initially clean Al(111) with 1.2 Cl atoms added per nm², recoil ejection of Cl from the surface, outermost Cl atom with 1 Cl-Al bond to the surface, 4.799 eV recoil along the outward surface normal, 0.83 nm² cell, 0 K, single trajectory by r2SCAN molecular dynamics (remark: the fragment may still share charge with the slab where its flight was stopped) => sphere-integrated magnetic moment on the Cl after 104.15 fs 0.35 μB
reconstructed clean monoclinic HfO2(001) in which each replaced O then gave way to 2 Cl, at 0.9 per nm², recoil ejection of Cl from the surface, outermost Cl atom with 1 Cl-Hf bond to the surface, 6.837 eV recoil along the outward surface normal, 1.06 nm² cell, 0 K, single trajectory by r2SCAN molecular dynamics (remark: the fragment may still share charge with the slab where its flight was stopped) => sphere-integrated magnetic moment on the Cl after 82.98 fs 0.27 μB